Calculated properties

r2SCAN gives a Zn atom (bonded to 4 O; 2.63 Å from the defect) at interstitial H (charge -1; as a hydroxyl; nearest metals Ga at 2.4 Å, Ga at 2.4 Å, Zn at 2.6 Å, Ga at 3.2 Å and Ga at 3.3 Å) in a-InGaZnO4 model prepared by cooling at 3 K/ps (remark: such values missed their lab check; a learned potential made the glass; it may ionize in a larger cell; metals trap two of the electrons, and in HSE06 such forms are almost never as stable as charge +1) a ⁶⁷Zn quadrupole coupling constant (C_Q) of -17.1 MHz and an electric-field-gradient (EFG) asymmetry η of 0.71.
r2SCAN predicts that C on O's site next to interstitial H in HfZrO4 [Pc] (on the O site with 1 Hf + 2 Zr neighbours at a mean 2.11 Å, net spin 0 μB at charge +3 and 1 μB at charge +2, in a metastable form at charge +2) (remark: it has rearranged away from the named sites; one charge is never the lowest (negative U)) has a ΔQ (+3/+2) of 4.03 amu^½ Å and a maximum displacement of any atom between the q = +3 and q = +2 geometries of 0.44 Å.
r²SCAN+rVV10 on rev-vdW-DF2 geometries predicts that an ordered monolayer of the carboxylic acid C7H5F9O2 (R-COOH → RCOO* + H*, R = 1H,1H,2H,2H-perfluorohexyl, H* on a surface anion) on bare rutile SnO2(110) (2.33 molecules per nm², 1 per cell) (remark: not checked against measurements; sensitive to the slab's thickness) has a SAM formation energy per molecule vs the unfunctionalized surface and gas-phase precursor (negative if exothermic) of -3.46 eV.
PBEsol gives polar Pca2₁ HfO2 containing Li on 6.25% of cation sites together with compensating O-site vacancies on 4.69% of O sites (fully relaxed, one Hf30Li2O61 SQS, uniform shift-across (SA) switching path through Pbcm, O passing through the cation planes) (remark: the same calculation in r2SCAN+rVV10 missed its lab check; real films switch at far lower fields) an intrinsic switching field from the maximum slope of the energy path, forward of 22.1 MV/cm and an ideal coercive field from the steepest point of the switching energy profile, backward of 17.9 MV/cm.
r²SCAN-D4//ωB97X-D3(BJ) predicts that the gas-phase dissociative electron attachment e⁻ + SeMe(NEt2) → Se(NEt2)⁻ + CH3 (remark: not checked against measurements) has a 0 K thermochemical threshold energy of 0.55 eV.
binary-encounter-Bethe (BEB) theory on G0W0 levels//ωB97X-D3(BJ) gives gaseous Fe(CO)3(NH3) (name: amminetricarbonyliron) (remark: not checked against measurements) a total electron ionization cross section at 8 eV of 0.223 Å², a total electron ionization cross section at 10 eV of 0.897 Å², a total electron ionization cross section at 12 eV of 1.54 Å², a total electron ionization cross section at 15 eV of 2.53 Å², a total electron ionization cross section at 20 eV of 5.59 Å² and a total electron ionization cross section at 30 eV of 10.6 Å².
r²SCAN+rVV10 gives the etch step (*Ge)2GeF2 + H2O(g) → (*Ge)GeF2(OH) + *GeH (H2O breaking the Ge-Ge back bond; once the site has reacted with 1 HF) on Ge(111), with one H on each top Ge atom (1.25 nm² cell) a μ_⊥(TS) − μ_⊥(initial surface) per cell, positive toward the vacuum of 0.19 e Å, a TS Hirshfeld charge (reacting O atom) of -0.18 e, a TS Hirshfeld charge (reacting H atom) of 0.03 e and a Δμ_⊥ per cell (initial surface → adsorbed products, outward positive) of 0.10 e Å.
HSE06-D3(BJ)//r²SCAN+rVV10 with a CCSD(T) cluster correction gives the etch step (*CH2)SiF3 + H2O(g) → *CH3 + SiF3(OH)(g) (H2O breaking the last Si-C back bond) on α-cristobalite SiO2(101) with 4.9 single silanols per nm² (1.63 nm² cell) (remark: r2SCAN+rVV10 missed its lab check on barriers) an activation energy from the adsorbed state of 2.26 eV, a transition-state energy relative to the separated reactants of 1.70 eV and an energy barrier for the back reaction from the adsorbed product complex of 3.05 eV.
DD-RSH-CAM predicts that a gallium atom occupying a lanthanum lattice site in hexagonal La2O3 has a r_min(Ga–O), charge state q = +3 of 1.83 Å, a Ga off-site displacement, q = +3 of 0.55 Å, a r_min(Ga–O), charge state q = +2 of 1.83 Å, a Ga off-site displacement, q = +2 of 0.57 Å, a r_min(Ga–O), charge state q = 0 of 1.86 Å and a Ga off-site displacement, q = 0 of 0.78 Å.
transition-state theory on RPBE with r²SCAN+rVV10's prefactor predicts that a single H adatom on Ir(100) (remark: the same calculation in r2SCAN+rVV10 missed its lab check on barriers; only a scale, as the barrier is under 3 kT) has a per-path rate constant for hopping in the lowest-barrier direction at 250 °C of 2e+12 s⁻¹ and a per-path rate constant for hopping in the lowest-barrier direction at 400 °C of 3.4e+12 s⁻¹.
HSE06 ΔSCF on r²SCAN+rVV10 geometries predicts that a Cl atom (bonded to W, and to Al of the surface; one of 2 alike) of intact adsorbed WOCl4 on bare α-Al2O3 (0001) substrate (coverage 0.73 × 10¹⁴ cm⁻²) (remark: not checked against measurements; partly dissociated, with a bond stretched by over 18%; at best metastable, as a reacted form is lower; a bond of the surface opens) has a ΔBE(Cl 2p3/2) vs. Cl bonded to W in WOCl4(g) of -1.30 eV.
ωB97X-D3(BJ) gives Ru(CH2CHCH2)2 + CH4 → RuH(CH2CHCH2)2(CH3) (gas phase, oxidative addition) a Hirshfeld atomic charge on ruthenium in reactant 1 of 0.36 e, a second reactant's reacting C–H bond length of 1.10 Å, a C–H Mayer bond order in the second reactant (reacting bond) of 1.00 and a q(C) (Hirshfeld, second reactant) of -0.17 e.